Simulation summary

With r2SCAN meta-GGA, we obtain for cubic Laves phase CaPt2 a crystal density of 12.76 g/cm^3, a decomposition energy ΔEd (compound minus competing phases) of -99 meV/atom, an atomization energy per atom of 5.51 eV atom⁻¹ and a DOS at EF of 0.68 per eV per atom.
With r2SCAN meta-GGA, we obtain for L12 Mn3Rh in #221 a crystal density of 7.91 g/cm^3, an atomization energy per atom of 4.11 eV atom⁻¹ and a DOS at EF of 0.36 per eV per atom.